With PBE, we obtain for Mo$_{2}$Ir in Fm-3m an electronic DOS in a window of about ±0.2 eV centered on the Fermi energy of 1.018 states/eV per atom and a ⟨v$_{F}$⟩ of 3.647 10⁵ m/s.
Calculations on ε-FeSi-type nickel monosilicide with r2SCAN+rVV10 yield an electronic DOS in a window of about ±0.2 eV centered on the Fermi energy of 0.322 states/eV per atom.
Calculations on cubic zirconium monocarbide with PBEsol yield an electronic DOS in a window of about ±0.2 eV centered on the Fermi energy of 0.153 states/eV per atom and a ⟨v$_{F}$⟩ of 5.600 10⁵ m/s.
Calculations on Zr2TiNiSi4 in Pm (-3% uniaxial strain along [010]) with PW91 yield an electronic DOS in a window of about ±0.2 eV centered on the Fermi energy of 0.540 states/eV per atom.
With LDA, we obtain for fluorite-type Al$_{2}$Cu in Fm-3m an electronic DOS in a window of about ±0.2 eV centered on the Fermi energy of 0.273 states/eV per atom, a ⟨v$_{F}$⟩ of 11.68 10⁵ m/s and a relative energy vs. the C2/m polymorph of -140.0 meV/atom.
Calculations on NiAs-type MoN in P63/mmc with LDA yield an electronic DOS in a window of about ±0.2 eV centered on the Fermi energy of 0.452 states/eV per atom and a ⟨v$_{F}$⟩ of 7.143 10⁵ m/s.
With PBEsol, we obtain for PtCu3 in Pm-3m an electronic DOS in a window of about ±0.2 eV centered on the Fermi energy of 0.446 states/eV per atom, a ⟨v$_{F}$⟩ of 5.910 10⁵ m/s, a polycrystalline shear modulus in the Voigt-Reuss-Hill approximation of 64.16 GPa, a Young's modulus E in the Hill approximation of 173.9 GPa, a C$_{11}$ of 245.3 GPa and a C$_{12}$ of 177.1 GPa.
Calculations on Ba2FeNbO6 in P4/mmm (-0.8% biaxial strain in the (110) plane) with AM05 yield an electronic DOS in a window of about ±0.2 eV centered on the Fermi energy of 0.263 states/eV per atom, a spin polarisation near the Fermi level of -40.27 % and a maximum local spin moment of 3.257 Bohr magnetons.
With LDA, we obtain for CsCl-type ruthenium monoaluminide an electronic DOS in a window of about ±0.2 eV centered on the Fermi energy of 0.767 states/eV per atom and a ⟨v$_{F}$⟩ of 5.718 10⁵ m/s.
With r2SCAN, we obtain for RuCuAl$_{4}$ in Cmmm ((100)-plane biaxial strain: -0.5%) an electronic DOS in a window of about ±0.2 eV centered on the Fermi energy of 0.291 states/eV per atom, a strain energy per atom of 0.546 meV/atom and an average in-plane stress (tensile positive) of -1.292 GPa.
Calculations on TiMg in R-3m with r2SCAN+rVV10 (remark: doubtful) yield an electronic DOS in a window of about ±0.2 eV centered on the Fermi energy of 0.676 states/eV per atom.
Calculations on AuCu3-type ScIn3 in Pm-3m with r2SCAN yield an electronic DOS in a window of about ±0.2 eV centered on the Fermi energy of 0.484 states/eV per atom.
Calculations on SnPb$_{4}$Ge$_{5}$ in I-4 with AM05 yield an electronic DOS in a window of about ±0.2 eV centered on the Fermi energy of 0.132 states/eV per atom.
Calculations on gold (Au) in Fm-3m with PBE yield an electronic DOS in a window of about ±0.2 eV centered on the Fermi energy of 0.281 states/eV per atom, a ⟨v$_{F}$⟩ of 13.48 10⁵ m/s, a polycrystalline shear modulus in the Voigt-Reuss-Hill approximation of 20.72 GPa, a Young's modulus E in the Hill approximation of 59.35 GPa, a C$_{11}$ of 162.1 GPa and a C$_{12}$ of 138.5 GPa. In the lab, it shows a shear modulus of 28.5 GPa (fcc), a Young's modulus of 80 GPa, a C11 of 192.3 GPa (fcc, 298 K) and a C12 of 164.5 GPa (single crystal).
Calculations on LuFeAl$_{2}$O$_{6}$ in P4/mmm (at p = 2.5 GPa) with PBEsol yield an electronic DOS in a window of about ±0.2 eV centered on the Fermi energy of 0.176 states/eV per atom, a spin polarisation near the Fermi level of -71.74 % and a maximum local spin moment of 3.737 Bohr magnetons.
Calculations on TaNb$_{2}$V$_{2}$N$_{5}$ in R3m (at p = 4 GPa) with PBE yield an electronic DOS in a window of about ±0.2 eV centered on the Fermi energy of 0.633 states/eV per atom.
Calculations on a 2D slab of vanadium(IV) sulfide (VS$_{2}$) with revPBE yield an electronic DOS in a window of about ±0.2 eV centered on the Fermi energy of 0.828 states/eV per atom.
With PBE+D3(BJ), we obtain for 3R-niobium disulphide an electronic DOS in a window of about ±0.2 eV centered on the Fermi energy of 0.861 states/eV per atom and a ⟨v$_{F}$⟩ of 2.488 10⁵ m/s.
Calculations on CoNi$_{3}$Si$_{4}$ in Pm with r2SCAN+rVV10 yield an electronic DOS in a window of about ±0.2 eV centered on the Fermi energy of 0.259 states/eV per atom.
Calculations on copper (Cu) in Fm-3m with r2SCAN yield an electronic DOS in a window of about ±0.2 eV centered on the Fermi energy of 0.283 states/eV per atom, a ⟨v$_{F}$⟩ of 11.53 10⁵ m/s, a polycrystalline shear modulus in the Voigt-Reuss-Hill approximation of 56.89 GPa, a Young's modulus E in the Hill approximation of 152.7 GPa, a C$_{11}$ of 199.2 GPa and a C$_{12}$ of 142.0 GPa. As measured, it has a shear modulus of 48.3 GPa (fcc), a Young's modulus of 129.8 GPa (298 K, OFHC grade), a C11 of 168.4 GPa (single crystal, 300 K, adiabatic) and a C12 of 121 GPa (single crystal, 300 K).
Calculations on B2 ruthenium monosilicide (under uniaxial strain of -3% in the [110] direction) with PBEsol yield an electronic DOS in a window of about ±0.2 eV centered on the Fermi energy of 0.110 states/eV per atom, a strain energy per atom of 8.898 meV/atom and a uniaxial normal stress (compression negative) of -8.467 GPa.
Calculations on LiCuSb in P6$_{3}$mc with PW91 (remark: doubtful) yield an electronic DOS in a window of about ±0.2 eV centered on the Fermi energy of 0.461 states/eV per atom.
Calculations on Hf2TiMoN4 in P4mm (at 3 GPa) with r2SCAN yield an electronic DOS in a window of about ±0.2 eV centered on the Fermi energy of 0.463 states/eV per atom.
With RPBE, we obtain for ZnCdW$_{2}$O$_{6}$ in R32 ((0001)-plane biaxial strain: -4.5%) an electronic DOS in a window of about ±0.2 eV centered on the Fermi energy of 0.479 states/eV per atom.